{"compound": "(001) BaCaCoN2 surface", "space_group": "C2/m", "system": "terminated by Ba over N, from the bulk band edges", "method": "hybrid DFT (HSE06)", "remark": "The ionisation energy lies outside the usual range, so it may be wrong", "electron affinity (EA) [eV]": -0.15}
{"compound": "GeMgSe3", "space_group": "P21/m", "method": "r2SCAN+rVV10", "exfoliation energy per unit area [meV/Å²]": 13.2, "exfoliation energy [meV/atom]": 32, "exfoliation energy E_exf referenced to a more stable stacking sequence [meV/Å²]": 15.9, "ionisation energy I of the free-standing layer [eV]": 5.84, "monolayer electron affinity [eV]": 4.69}